Computed values

| compound | system | theory | remark | result |
|---|---|---|---|---|
| T-phase (P42/nmc) HfO$_2$ (100) film with 8 layers of metal ions and vacuum on both sides | 3 O removed from each face of the 37 Å² slab cell with 2 F added for each one, indexed using cell edges of 3.6, 3.6 and 5.2 Å | r2SCAN+rVV10 | not checked against measurements; it may have no barrier to the lower form; only metastable | spacing between cation layers 7 and 8 (counted from the face with the higher vacuum level) 1.699 Å |
| Pca2_1 ZrO$_2$ (011) slab in vacuum (8 cation layers) | polar axis along c, 2 H$_2$O adsorbed on each surface per 38 Å² cell | r2SCAN+rVV10 | not checked against measurements; it may have no barrier to the lower form; only metastable | spacing between cation layers 7 and 8 (counted from the polarization's positive face) 1.637 Å |
| Pca2_1 Hf$_{0.5}$Zr$_{0.5}$O$_2$ (011) slab in vacuum (8 cation layers) | polar along c, Hf and Zr ordered in alternate layers, after adsorption of 5 H$_2$O on each face of the 37 Å² cell | r2SCAN+rVV10 | not checked against measurements | spacing between cation layers 7 and 8 (counted from the polarization's positive face) 1.783 Å |